First-principles data

When Te4Se5 (space group P1) (P1 ordering, 67% unlike pairs) is calculated with PBEsol, the total energy minus that of the P1 configuration in which 89% of pairs are unlike is 10.79 meV per atom.